Formula & Symmetry & System & Functional & Remark & Result & observed \\
\hline
ordered Sc₀.₅Al₀.₅N & R-3m & at p = 12 GPa & PBEsol on HSE06 bands+SOC & doubtful & electron mobility (directional average, 300 K) 675.0 cm²/Vs; c-axis electron mobility at 300 K 722.2 cm²/Vs & - \\
hafnium disilicide & P6₄22 & - & PBEsol & - & room-temperature resistivity 16.1 micro-ohm cm & HfSi2 (Cmcm): resistivity = 45 μΩ cm (single crystal, high-purity bulk) \\
Y₄PAsBiSb & P2/m & - & PBEsol & - & bulk modulus B_0 74 GPa & - \\
ScRhCuSi₂ & I-4m2 & - & PBEsol & - & lowest zone-center optical phonon frequency (negative if imaginary) 133.3 cm-1; phonon-limited in-plane resistivity ρ_ab at 300 K 32.08 micro-ohm cm; c-axis resistivity due to electron-phonon scattering at 300 K 16.07 micro-ohm cm; electron-phonon coupling strength λ 0.426; conduction-electron mean free path at 300 K 4.797 nm & - \\
WPdCo & Cmcm & - & PET-OMat-S (machine-learned potential) & - & volume per atom 13.7 Å3/atom & - \\
γ-indium monoselenide & - & - & LDA & - & lowest zone-center optical phonon frequency (negative if imaginary) 39.98 cm-1 & - \\
AlBAs₂ & R3m & - & HSE06 & - & calculated E_g 1.32 eV & - \\
ZnIn₆SiN₈ & P-42m & - & r²SCAN & - & ΔE_f -0.22 eV per atom & - \\
MnPd2Ga & Fm-3m & - & PET-OMat-S (machine-learned potential) & without LO-TO splitting & ω_max(Γ) 204 cm-1 & - \\
MnGa & Cmcm & - & TM & - & magnetization M 1.53 μB per atom & - \\
ordered TiTa₀.₅Nb₀.₅C₂ & P4mm & - & PBEsol & - & volume per atom 10.5 Å3/atom & - \\
scandium trifluoride & Pm-3m & - & HSE06 & - & calculated minimum vertical band gap 9.294 eV & - \\